DFT results

1. IrCaSi in P4/nmm: r²SCAN free-carrier plasma energy without interband screening 3.79 eV, lowest plasmon energy 16.94 eV, solar absorptivity of the opaque material 52 %, visible light transmission (VLT) through a 10 nm film 33 %, spectral width of the indefinite-permittivity range 0.00 eV, mean imaginary part of the interband dielectric function from 800 to 2500 nm 11